DFT results

| Compound | System | Functional | Remark | Result |
|---|---|---|---|---|
| bare TiN(100) surface | C atom (in C2H6N; bonded to 3 H and N; one of 2 alike) of reacted Sn(NMe2)4 (split into C6H18N3Sn (on Ti) and C2H6N (on Ti)), adsorbate coverage of 0.86 per nm² | r²SCAN ΔSCF on r²SCAN+rVV10 geometries | not checked against measurements; other products may be lower | C 1s binding energy shift with respect to C bound to 3 H and one N in gas-phase TDMASn after adding the work function of the adsorbate-free surface -2.29 eV; C 1s initial-state CLS (vs. C bonded to 3 H and N in gas-phase TDMASn, adsorbate-free surface work function added) -0.31 eV; final-state (screening) part of the C 1s shift (relative to C bonded to 3 H and N in gaseous Sn(NMe2)4, after adding the adsorbate-free surface's work function) -1.98 eV |
| SiO₂ (amorphous, 4.1 surface OH per nm²) | C atom (in C6H16HfN2; bonded to 3 H and C; one of 2 alike) of the adsorbed product of the step O-H* + O-Hf(NEtMe)3* → (O)2Hf(NEtMe)2* + HNEtMe (earlier: Hf(NEtMe)4 binds at O-H and loses NEtMe as HNEtMe), adsorbate coverage of 0.69 per nm² | HSE06 ΔSCF on r²SCAN+rVV10 geometries | not checked against measurements; one small patch, and a learned potential made the glass; the surface is metastable, as it has a lower form; the product may have lower forms | C 1s photoelectron peak shift on the binding-energy scale, taking C bonded to 3 H and one C in vapor-phase TEMAH as zero -0.29 eV |
| pristine Co(0001) | C atom (in CH3; bonded to 3 H, and to 3 Co of the surface) of the adsorbed product of the step SiMe3* → SiMe2* + Me* (earlier: SiMe3(NMe2) dissociates at its bond to NMe2), adsorbate coverage of 1.19 per nm² | r²SCAN ΔSCF on r²SCAN+rVV10 geometries | not checked against measurements; the product may have lower forms | C 1s binding energy plus the adsorbate-free surface's work function, minus the 1s binding energy of C bonded to 3 H and one Si in gas-phase Me3SiNMe2 -0.79 eV; initial-state contribution to ΔE_B(C 1s), referred to the vacuum level by adding the adsorbate-free slab's work function, relative to the C site with one Si and 3 H neighbors in (CH3)3SiN(CH3)2(g) 2.42 eV; final-state term of ΔE_B(C 1s) relative to C bonded to 3 H and Si in gaseous (CH3)3SiN(CH3)2 (adsorbate-free work function φ added to the surface E_B) -3.21 eV |
| monoclinic ZrO₂(1̄11) hydroxylated to 4.5 bridged OH groups/nm² | C atom (in C6H18N3O3Zr; bonded to 3 H and N; one of 5 alike) of the adsorbed product of the step O-Zr(NMe2)3* + O3 → O-Zr(NMe2)2(NMeCH2-OOOH)* (earlier: Zr(NMe2)4 binds at O-H and loses NMe2 as HNMe2), adsorbate coverage of 0.75 per nm² | HSE06 ΔSCF on r²SCAN+rVV10 geometries | not checked against measurements; the product may have lower forms | ΔBE(C 1s) relative to C bound to 3 H and N in Zr(NMe2)4(g) -0.52 eV |